First-principles data

Within BSE on r2SCAN, (HF)3(NF3) (P1) is found to have a linear dichroism in N K-edge XAS of 18.221 Mb and a redshift of the first nitrogen K-edge peak from the conduction band onset by the Bethe-Salpeter equation of 9.5 eV.